Simulation summary

According to r2SCAN, RbBaBeF5 in P3m1 (remark: without LO-TO splitting) has an ω_max(Γ) of 897 cm-1.